Simulation summary

Calculations on Ag₃Pt₆Ru (space group P3m1) with DFT (PBEsol) yield a DOS near EF (about ±0.2 eV) of 1.016 states/eV per atom. With r2SCAN meta-GGA, we obtain for In₃BN₂P₂ (space group P3m1) ((0001) in-plane biaxial strain of -1.2%) a DOS near EF (about ±0.2 eV) of 0.087 states/eV per atom, an energy relative to the unstrained structure of 3.365 meV/atom and an avg. in-plane stress (+ = tension) of -2.446 GPa. With LAK, we obtain for Mg₂NbZr₃C₂ (space group P3m1) a DOS near EF (about ±0.2 eV) of 0.716 states/eV per atom. Calculations on PbSc₂ (space group P4/nmm) (fixed Sc₂Sb cell) with DFT (PBEsol) yield a DOS near EF (about ±0.2 eV) of 0.700 states/eV per atom. Calculations on CuSrBaP₂ (space group Cmc2₁) with revTPSS yield a DOS near EF (about ±0.2 eV) of 0.588 states/eV per atom. Calculations on AlPdTi (space group P6₃/mmc) with DFT (PBEsol) yield a DOS near EF (about ±0.2 eV) of 0.714 states/eV per atom. Calculations on Pd3SeS5 (space group R3) (-1% biaxial strain in the (0001) plane) with optB88-vdW yield a DOS near EF (about ±0.2 eV) of 0.325 states/eV per atom. With r2SCAN meta-GGA, we obtain for CuW₂Ti (space group P4mm) a DOS near EF (about ±0.2 eV) of 0.928 states/eV per atom and an average electron speed at the Fermi level of 2.328 10⁵ m/s. Calculations on SnGeCSi₅ (space group P222) (+1.5% [001] uniaxial strain) with SCAN yield a DOS near EF (about ±0.2 eV) of 0.112 states/eV per atom. Calculations on Ni₂HfSi₂ (space group I4/mmm) (+1.5% [100] uniaxial strain) with HSE06 hybrid DFT yield a DOS near EF (about ±0.2 eV) of 0.317 states/eV per atom. With DFT (PBEsol), we obtain for D022 NbPd3 (space group I4/mmm) a DOS near EF (about ±0.2 eV) of 0.468 states/eV per atom and an average electron speed at the Fermi level of 4.580 10⁵ m/s. With MS-PBEl, we obtain for AuCaAs (space group P6̄m2) (+1.2% [11̄00] uniaxial strain) a DOS near EF (about ±0.2 eV) of 0.255 states/eV per atom, an average electron speed at the Fermi level of 4.633 10⁵ m/s, an energy relative to the unstrained structure of 1.042 meV/atom and an axial stress under uniaxial loading (tensile positive) of 1.125 GPa. With SOGGA, we obtain for Fe5PtPd3Ni (space group P4mm) (-1.5% biaxial strain in the (100) plane) a DOS near EF (about ±0.2 eV) of 0.705 states/eV per atom, a spin polarization near EF of -55.26 % and a maximum local spin moment of 2.856 Bohr magnetons. With r2SCAN meta-GGA, we obtain for Ga₅CoFe₄ (space group P4/mmm) a DOS near EF (about ±0.2 eV) of 0.859 states/eV per atom, a spin polarization near EF of -53.45 % and a maximum local spin moment of 2.205 Bohr magnetons. With r2SCAN+SOC, we obtain for ordered Ba₀.₅Sr₀.₅NiZnGe₂ (space group C222) (pressure: 8 GPa) a DOS near EF (about ±0.2 eV) of 0.447 states/eV per atom. With vdW-DF2, we obtain for Fe₄LaCaSi₄ (space group P4/mmm) (fixed CaLaFe₄Ge₄ cell) a DOS near EF (about ±0.2 eV) of 0.895 states/eV per atom. Calculations on WTa₂B₆ (space group R3̄m) (-1% [112̄0] uniaxial strain) with vdW-DF-C09 yield a DOS near EF (about ±0.2 eV) of 0.354 states/eV per atom. Calculations on RhTa₅ (space group Cmmm) (+1% [100] uniaxial strain) with r2SCAN+D3(BJ)-ATM yield a DOS near EF (about ±0.2 eV) of 0.681 states/eV per atom, an energy relative to the unstrained structure of 0.802 meV/atom and an axial stress under uniaxial loading (tensile positive) of 1.583 GPa. Calculations on Co₃Mo₂Si₄ (space group Imm2) with DFT (PBEsol) yield a DOS near EF (about ±0.2 eV) of 0.777 states/eV per atom. Calculations on WTiHf₂C₄ (space group C2/m) with LDA (VWN) yield a DOS near EF (about ±0.2 eV) of 0.313 states/eV per atom. With HSE06 hybrid DFT, we obtain for Ti₂TaSiC₄ (space group P3m1) a DOS near EF (about ±0.2 eV) of 0.204 states/eV per atom. With r2SCAN+D3(BJ)-ATM, we obtain for YCu2Sn2 (space group P4/nmm) (-1% biaxial strain in the (001) plane) a DOS near EF (about ±0.2 eV) of 0.312 states/eV per atom, an energy relative to the unstrained structure of 1.686 meV/atom and an avg. in-plane stress (+ = tension) of -1.339 GPa. With HSE06 hybrid DFT, we obtain for CoMoW (space group Imm2) a DOS near EF (about ±0.2 eV) of 0.610 states/eV per atom and an average electron speed at the Fermi level of 4.131 10⁵ m/s. With WC, we obtain for CoY (space group Cmcm) (-2% [100] uniaxial strain) a DOS near EF (about ±0.2 eV) of 0.901 states/eV per atom, an average electron speed at the Fermi level of 1.741 10⁵ m/s, an energy relative to the unstrained structure of 1.440 meV/atom and an axial stress under uniaxial loading (tensile positive) of -1.112 GPa. With r2SCAN meta-GGA, we obtain for Cu₈V (space group I4/mmm) (fixed VRh₈ cell) a DOS near EF (about ±0.2 eV) of 0.511 states/eV per atom, a spin polarization near EF of 19.00 % and a maximum local spin moment of 2.402 Bohr magnetons. Calculations on AgSb2PSe2 (space group I-4m2) with TASK yield a DOS near EF (about ±0.2 eV) of 0.342 states/eV per atom. With HSE06 hybrid DFT, we obtain for CoPb2 (space group C2/m) (remark: doubtful: it relaxed to a cell whose proportions differ from the given one's by over 8%) a DOS near EF (about ±0.2 eV) of 0.378 states/eV per atom, a spin polarization near EF of -11.97 % and a maximum local spin moment of 1.938 Bohr magnetons. Calculations on MgCdSn2O4 (space group Cmmm) (on the lattice of MgCdZn2O4) with EV93 yield a DOS near EF (about ±0.2 eV) of 0.258 states/eV per atom. Calculations on Rh3Co4Ti (space group Pmm2) with r2SCAN meta-GGA (remark: doubtful) yield a DOS near EF (about ±0.2 eV) of 0.975 states/eV per atom, a spin polarization near EF of -33.94 % and a maximum local spin moment of 2.015 Bohr magnetons. With r2SCAN+rVV10, we obtain for Ge3Si3C2 (space group Pm) a DOS near EF (about ±0.2 eV) of 0.130 states/eV per atom. Calculations on PbTh (space group R3̄m) with r2SCAN meta-GGA (remark: doubtful) yield a DOS near EF (about ±0.2 eV) of 0.766 states/eV per atom and an average electron speed at the Fermi level of 5.166 10⁵ m/s. Calculations on Al₃InN₃Sb (space group P3m1) with rMS-RPBEl yield a DOS near EF (about ±0.2 eV) of 0.133 states/eV per atom.